Calculated properties

With DFT (LDA), we obtain for mercury indium sulfide (space group Fd-3m) a theoretical band gap of 0.4 eV. As measured, it has a band gap of 2.0 eV (spinel).